Formula	Symmetry	Method	Lowest optical phonon frequency at Γ (imaginary shown as negative) [1/cm]
Rh₂Al₃	P-3m1, no. 164	DFT (PBEsol)	167.9